{"formula": "ZnInGaO4", "sg": "R3m", "case": "P on Ga's site, with the pure elements as reservoirs", "xc": "r2SCAN with HSE06 band edges", "remark": "not checked against measurements", "formation energy with the Fermi level at midgap [eV]": -0.62, "ground-state defect charge for E_F − E_V = E_g/2 [e]": 2}
{"formula": "amorphous SiO2 surface at a coverage of 4.1 OH per nm²", "case": "Cl atom (in ClHSi; bonded to Si) of the adsorbed product of the step O-H* + O-SiHCl2* → (O)2SiHCl* + HCl (earlier: SiHCl3 binds at O-H and loses Cl as HCl), 0.69 nm⁻² coverage", "xc": "r2SCAN ΔSCF on r2SCAN+rVV10 geometries", "remark": "not checked against measurements; one small patch, and a learned potential made the glass; the surface is metastable, as it has a lower form; the product may have lower forms", "chemical shift ΔE_b of the chlorine 2p3/2 binding energy relative to chlorine bonded to silicon in SiHCl3 vapour [eV]": -0.63, "Cl 2p3/2 BE shift, initial-state part (reference: Cl bonded to Si in gas-phase SiHCl3) [eV]": -0.11, "electronic relaxation part of the chlorine 2p3/2 XPS shift, referenced to Cl attached to Si in SiHCl3 vapour [eV]": -0.52}
{"formula": "SnCl4 adsorbed on clean Si(100)-(2×2), primitive cell, buckled dimers", "case": "coverage 0.85 per nm², reacted: split into SnCl2 (on Si) and 2 × Cl (on Si), 2 Sn-Cl bonds opened", "xc": "HSE06-D3//r2SCAN+rVV10", "remark": "the same calculation in r2SCAN+rVV10 missed its lab check; other products may be lower", "reaction energy for chemisorption from the gas, with reaction at the surface (negative = exothermic) [eV]": -5.47}
{"formula": "amidinate ligand transfer to the Ni(111) surface (AlH2(Me-amd)* → AlH2* + Me-amd*)", "case": "Me-amd: N,N'-dimethylacetamidinate", "xc": "r2SCAN+rVV10//rev-vdW-DF2", "remark": "the same calculation in rev-vdW-DF2 missed its lab check; a reactant or product has no intact minimum; further bonds break past the saddle", "activation energy from the adsorbed reactant [eV]": 0.95, "E_TS − E(gas-phase reactant) [eV]": -1.48}